Calculated properties

Formula, Case, Functional, Remark, Integrated spin magnetization in the atom's Voronoi volume [electrons], s-projected spin magnetization within the atom's PAW sphere [electrons], Np↑ − Np↓ in the atom's PAW sphere [electrons], d-orbital spin population in the atom's PAW sphere [electrons]
Si, "divacancy (VSi–VSi), charge -1, spin 1/2, about Cs symmetry, nucleus: Si with 4 Si at 2.36 Å, 9.69 Å from the atom with the most spin", DFT-HSE06, the ground state is unsure; may not be the lowest state of this charge; may be spin-contaminated; not the lowest state that a search found, -0.031, -0.003, -0.011, -0.001